First-principles data

crystal  case  method  remark  result
a-In-Ga-Zn-O (In:Ga:Zn = 1:3:6) containing an H_i defect  q = -1, hydroxyl site: O coordinated by Zn (1.96 Å), Zn (2.02 Å), Zn (2.30 Å), next O 1.82 Å away from H  r²SCAN  a learned potential made the glass; this method's wavenumbers just missed their lab check  ω(O-H), harmonic stretch 3505 1/cm; O-H bond length 0.974 angstrom; Bader charge of H 0.60 e
H_i in amorphous InGaZnO4 generated with a cooling rate of 270 K/ps  defect charge +1, OH group bound through O to two In (2.12, 2.37 Å) and one Zn (2.17 Å), next-nearest O at 2.2 Å from H  r²SCAN  a learned potential made the glass; this method's wavenumbers just missed their lab check  ω(O-H), harmonic stretch 3610 1/cm; O-H bond length 0.973 angstrom
a-In-Ga-Zn-O (In:Ga:Zn = 3:2:1) containing an H_i defect  +1 charge, hydroxyl H on an O linked to In at 2.07, 2.14 Å, next O at 2.0 Å from H  r²SCAN  a learned potential made the glass; this method's wavenumbers just missed their lab check  ω(O-H), harmonic stretch 3520 1/cm; O-H bond length 0.976 angstrom; Bader charge of H 0.61 e
a-In-Ga-Zn-O (In:Ga:Zn = 1:3:2) containing an H_i defect  H in a hydroxyl, charge state q = +1, hydroxyl O attached to Ga at 1.88 Å and to Zn at 1.96 Å, next O 1.68 Å from this H  r²SCAN  a learned potential made the glass; this method's wavenumbers just missed their lab check  ω(O-H), harmonic stretch 3003 1/cm; O-H bond length 1.002 angstrom; Bader charge of H 0.62 e
a-In-Ga-Zn-O (In:Ga:Zn = 3:1:2) containing an H_i defect  q = -1, H attached to an O that binds Zn at 2.09 Å, In at 2.21 Å and In at 2.39 Å, with the second-nearest O 1.93 Å from H  r²SCAN  a learned potential made the glass; this method's wavenumbers just missed their lab check  ω(O-H), harmonic stretch 3594 1/cm; O-H bond length 0.972 angstrom; Bader charge of H 0.57 e
H interstitial in an amorphous Ga-Zn mixed oxide (Ga:Zn = 1:1 by moles of metal)  q = +1, hydroxyl site: O coordinated by Zn (1.92 Å), Zn (2.11 Å), Zn (2.21 Å), next O 2.14 Å away from H  r²SCAN  a learned potential made the glass; this method's wavenumbers just missed their lab check  ω(O-H), harmonic stretch 3548 1/cm; O-H bond length 0.976 angstrom; Bader charge of H 0.58 e
H interstitial in amorphous Ga2O3  -1 charge, hydroxyl H on an O linked to Ga at 1.92, 2.06 Å, next O at 1.85 Å from H  r²SCAN  a learned potential made the glass; this method's wavenumbers just missed their lab check  ω(O-H), harmonic stretch 3423 1/cm; O-H bond length 0.981 angstrom; Bader charge of H 0.61 e
a-In-Ga-Zn-O (In:Ga:Zn = 2:1:3) containing an H_i defect  defect charge -1, OH group bound through O to two Zn (2.16, 2.28 Å) and one In (2.19 Å), next-nearest O at 2.09 Å from H  r²SCAN  a learned potential made the glass; this method's wavenumbers just missed their lab check  ω(O-H), harmonic stretch 3562 1/cm; O-H bond length 0.974 angstrom; Bader charge of H 0.57 e
H interstitial in an amorphous In-Ga mixed oxide (In:Ga = 3:1 by moles of metal)  H in a hydroxyl, charge state q = +1, hydroxyl O attached to Ga at 2.05 Å and to In at 2.15 Å, next O 1.98 Å from this H  r²SCAN  a learned potential made the glass; this method's wavenumbers just missed their lab check  ω(O-H), harmonic stretch 3607 1/cm; O-H bond length 0.973 angstrom; Bader charge of H 0.58 e
H interstitial in an amorphous In-Zn mixed oxide (In:Zn = 2:1 by moles of metal)  +1 charge, hydroxyl H on an O linked to In at 2.17, 2.19 Å, next O at 1.77 Å from H  r²SCAN  a learned potential made the glass; this method's wavenumbers just missed their lab check  ω(O-H), harmonic stretch 3225 1/cm; O-H bond length 0.991 angstrom; Bader charge of H 0.60 e
interstitial H in amorphous In-Ga-Zn oxide (In:Ga:Zn = 3:1:1)  charge -1, as a hydroxyl whose O is bonded to In at 2.25 Å, In at 2.37 Å, with the next O 2.78 Å from H  r²SCAN  a learned potential made the glass; this method's wavenumbers just missed their lab check  ω(O-H), harmonic stretch 3704 1/cm; O-H bond length 0.968 angstrom; Bader charge of H 0.54 e
interstitial H in amorphous In-Ga-Zn oxide (In:Ga:Zn = 4:1:1)  charge +1, as a hydroxyl whose O is bonded to In at 2.12 Å, In at 2.21 Å, Zn at 2.36 Å, with the next O 1.81 Å from H  r²SCAN  a learned potential made the glass; this method's wavenumbers just missed their lab check  ω(O-H), harmonic stretch 3369 1/cm; O-H bond length 0.984 angstrom; Bader charge of H 0.61 e
a-In-Ga-Zn-O (In:Ga:Zn = 4:2:3) containing an H_i defect  q = -1, hydroxyl site: O coordinated by Zn (1.93 Å), Zn (2.02 Å), Zn (2.38 Å), next O 1.99 Å away from H  r²SCAN  a learned potential made the glass; this method's wavenumbers just missed their lab check  ω(O-H), harmonic stretch 3585 1/cm; O-H bond length 0.971 angstrom; Bader charge of H 0.58 e
interstitial H in amorphous In-Ga-Zn oxide (In:Ga:Zn = 1:1:2)  charge -1, as a hydroxyl whose O is bonded to Ga at 1.87 Å, Zn at 1.94 Å, with the next O 1.67 Å from H  r²SCAN  a learned potential made the glass; this method's wavenumbers just missed their lab check  ω(O-H), harmonic stretch 2985 1/cm; O-H bond length 1.002 angstrom; Bader charge of H 0.63 e
interstitial H in amorphous Ga-Zn oxide (Ga:Zn = 5:1)  charge -1, as a hydroxyl whose O is bonded to Ga at 1.91 Å, Ga at 1.95 Å, with the next O 1.55 Å from H  r²SCAN  a learned potential made the glass; this method's wavenumbers just missed their lab check  ω(O-H), harmonic stretch 2851 1/cm; O-H bond length 1.007 angstrom; Bader charge of H 0.63 e
H interstitial in an amorphous In-Ga mixed oxide (In:Ga = 1:2 by moles of metal)  q = -1, O–H group with O–Ga = 2.06, 2.08 Å, O–In = 2.23 Å, H···O = 1.45 Å to the next O  r²SCAN  a learned potential made the glass; this method's wavenumbers just missed their lab check  ω(O-H), harmonic stretch 2374 1/cm; O-H bond length 1.034 angstrom; Bader charge of H 0.62 e